First-principles data

At the r²SCAN level, Mn2ZnGa (P4/mmm) shows a mean atomic volume of 14.2 Å³ per atom.